CuO (P4$_{2}$/mmc, #131), (101) surface, 15.1 Å film by rSCAN → work function φ 5.53 eV; vs experiment: CuO (C2/c): work function 5.34 eV (photoemission)